According to DFT-PBE, the (110) surface of lutetium niobium oxide LuNbO4 [I4_1/amd, tetragonal] (d_slab = 5.0 Å) has an E_vac − E_CBM of 3.44 eV.

According to DFT-PBEsol, the (010) surface of cesium gallium selenide CsGaSe3 [P2_1/c, monoclinic] (d_slab = 6.4 Å) has an IP of 4.34 eV.

According to PET-OMat-S (machine-learned potential), a neutral As-on-Al antisite in CuPt-ordered AlGaAs2 [R3m] (28-atom cell, from the pure elements) has an energy of formation of 2.18 eV.

According to DFT-PBE, the (11-20) surface of Ge3C [P6_3mc, hexagonal] (d_slab = 3.7 Å) has a mean NN distance of 2.029 Å, a film thickness t from the outermost nuclear positions of 2.983 Å and a minimum atomic pair distance r_min of 1.878 Å.

According to DFT (LDA), AgCuAl2 intermetallic [Pmmm, orthorhombic] has a theoretical VBM–CBM gap of 0.00 eV.

According to DFT-PBEsol, the neutral In vacancy (site 2 of 4) in indium gallium aluminum phosphide In4GaAlP6 [P1, triclinic] (36 atoms/cell) has a mean outward relaxation of the nearest neighbours around the defect of -0.422 Å and a greatest distance moved by any host atom of 0.781 Å.

According to optB88-vdW, the (11-20) surface of AlInNSb [P3m1, trigonal] (d_slab = 3.9 Å) has a surface energy per unit area of 0.30 J/m^2.

At the revPBE level, the (001) surface of niobium aluminum telluride Nb4AlTe8 [F-43m, cubic] (d_slab = 16.9 Å) (remark: doubtful: it includes the strain energy of another functional's geometry) shows a surface energy per unit area of 0.18 J/m^2.